First-principles data

Formula & System & Theory & Remark & log10(net TOF / s⁻¹) at 150 °C, without competing reactions & log10(net TOF / s⁻¹) at 250 °C, without competing reactions & log10(net TOF / s⁻¹) at 350 °C, without competing reactions & log10(net TOF / s⁻¹) at 450 °C, without competing reactions \\
\hline
a-HfO$_{2}$ (6.7 OH/nm²) & reaction SiMe3(NEt2) → SiMe3* + NEt2* (with one of the surface's OH pulled off it and onto the Si, so that the unit has no bond to the surface; SiMe3(NEt2) = (diethylamino)trimethylsilane), surface cell area 1.19 nm², p = 10 Pa & transition-state theory on optB88-vdW//r2SCAN+rVV10 & r2SCAN+rVV10 missed its lab check on sticking probabilities; a product has no bond to the surface, and might desorb; one patch of a glass that a learned potential made; the product can fall back, so it assumes a further step that takes 1 s; with estimated vibrations & -11.5 & -11.6 & -12.5 & -13.2 \\